Calculated properties

electron-induced cleavage of a free FeCl<sub>2</sub>(CO)<sub>2</sub> molecule into neutral FeCl<sub>2</sub>(CO), the CO⁺ fragment ion and 2 outgoing electrons by B2GP-PLYP-D3(BJ)//ωB97X-D3(BJ) (remark: not checked against measurements) => thermochemical reaction threshold ΔE(0 K) 14.56 eV
4H-silicon carbide, pair made of hydrogen at an interstitial site and scandium substituting for silicon (H<sub>i</sub>–Sc<sub>Si</sub>), 4H polytype, charge 0, Cs symmetry, local vibrational mode: the highest of 4, mainly a stretch of C-H by r²SCAN => H→D isotope shift of the defect's harmonic vibrational frequency -836.8 cm⁻¹, ν(H)/ν(D) (harmonic, H → D at the defect) 1.364, isotopic shift Δω in the harmonic approximation (¹³C relative to ¹²C at a site 1.08 Å from the H of the defect) -8.5 cm⁻¹
amorphous Al<sub>2</sub>O<sub>3</sub> surface with an OH density of 7.2 nm⁻², reaction O-H* + Ru(EtCp)2 → O-Ru(EtCp)* + EtCpH (Ru(EtCp)2 = bis(ethylcyclopentadienyl)ruthenium) at a full inhibitor layer of bis(dimethylamino)dimethylsilane (bound by SiMe2(NMe2)2 + H* → SiC4H12N* + C2H7N; 1.8 per nm²), less one molecule per cell,, 1.11 nm² periodic slab model by rev-vdW-DF2//r²SCAN+rVV10 (remark: not checked against measurements; an unconfirmed saddle; one patch of a glass that a learned potential made; the slab has a lower form) => TS energy relative to separated reactants 0.86 eV, activation energy from the adsorbed state 1.92 eV, ΔE‡ shift of the TS level by the inhibitor (inhibited − uninhibited, best site on each) -0.07 eV
Si<sub>0.5</sub>Ge<sub>0.5</sub>(100)-(2×1) slab whose dimer atoms each carry one H, surface Si atom (bonded to H, Si and Ge, and to C of the adsorbate; level with the adsorbate-free surface's top heavy atom) beside reacted hexafluorobutadiene (inserted into a surface Ge-Si bond), at a coverage of 0.82/nm² by r²SCAN on r²SCAN+rVV10 geometries (remark: one random arrangement of the alloy; other products may be lower) => atoms-in-molecules (AIM) charge on Si in the ground state 1.27 e, net Bader charge of the core-ionized silicon atom, core-hole charge included 0.24 e
Σ29 (423)[11-2] symmetric tilt grain boundary in fluorite CoSi2 by r²SCAN => minimum Co-Co internuclear distance 2.51 Å, closest Co-Si approach 2.15 Å, minimum Si-Si internuclear distance 2.23 Å
gas-phase reaction SiH3(CH2Ph) → SiH2 + toluene by transition-state theory on PBE0-D3(BJ) (remark: not checked against measurements) => decadic logarithm of k∞ in s⁻¹ at a temperature of 200 °C -16.7, decadic logarithm of k∞ in s⁻¹ at a temperature of 300 °C -11.4, decadic logarithm of k∞ in s⁻¹ at a temperature of 400 °C -7.6
the gas-phase dissociative ionization e⁻ + AuCl(PMe3) → AuCl⁺ + PMe3 + 2 e⁻ by ωB97M-V//ωB97X-D3(BJ) (remark: not checked against measurements) => thermochemical reaction threshold ΔE(0 K) 13.26 eV
InGaZnO4 (R3m) with Zr on 11.1% of the In sites (1.4×10²¹ cm⁻³), crystal with Ga and Zn in separate layers, periodic array of neutral dopants, at the undoped r2SCAN lattice, no spin-orbit coupling by r²SCAN (remark: not checked against measurements) => rigid-band E<sub>F</sub> − E<sub>CBM</sub> of the pure host at equal electron concentration 1.338 eV, N(E<sub>F</sub>) of the undoped host with rigid bands filled to the same electron concentration 2.1e+21 per eV per cm³
SiH(GeH<sub>3</sub>)F-H + H<sub>2</sub>O<sub>2</sub> reaction (aqueous Si-H oxidation, cluster model of SiGe), 1 M etchant, +3 explicit H2O, multi-step oxidation by DLPNO-CCSD(T)/CBS//B3LYP-D4 plus ωB97M-V/SMD solvation (remark: this method missed its lab check) => ΔG‡ at 25 °C (maximum rise in G from the reactants or any prior minimum) 108.2 kJ mol⁻¹, log10(k<sub>Eyring</sub>/s⁻¹) per bond at 25 °C with 1 mol/L etchant -6.2
aqueous cleavage of the Si-H bond of Si(OH)-H on an edge of a ten-atom cage cut from silicon and capped with H, as on a (100) face (a cluster model of silicon) by OH⁻, associative pathway, 3 additional explicit waters, etchant concentration 1 mol/L by ωB97M-V/SMD//B3LYP-D4 (remark: this method missed its lab check) => free energy of the pre-reaction complex with respect to the isolated reactants at 25 °C -20.0 kJ mol⁻¹, ΔG‡(TS1) vs. separated reactants (Si–O formation, 25 °C) 45.1 kJ mol⁻¹, ΔG(separated reactants → intermediate adduct) at 25 °C 0.7 kJ mol⁻¹, free energy of the second transition state (Si–H bond breaking with 2 hydrogen transfers) with respect to the isolated reactants at 25 °C 40.1 kJ mol⁻¹, ΔG<sub>PC</sub> relative to isolated reactants (T = 25 °C) -87.9 kJ mol⁻¹
the gas-phase reaction SnF4(NMe3) → SnF4 + NMe3 by a collision-limit estimate on r²SCAN-D4//PBE0-D3(BJ) (remark: not checked against measurements) => log10 of the upper-bound first-order rate constant (s⁻¹) in the high-pressure limit at 200 °C 2.8, log10 of the upper-bound first-order rate constant (s⁻¹) in the high-pressure limit at 300 °C 5.6, log10 of the upper-bound first-order rate constant (s⁻¹) in the high-pressure limit at 400 °C 7.5
reaction of ScBr<sub>3</sub> with HCOOH to form Sc(HCOO)Br<sub>2</sub> and HBr in the gas phase by PW6B95-D3(BJ)//ωB97X-D3(BJ) (remark: the same calculation in ωB97M-V missed its lab check on transition metals' reaction enthalpies) => reaction enthalpy ΔH<sub>r</sub> (298 K) -52.9 kJ mol⁻¹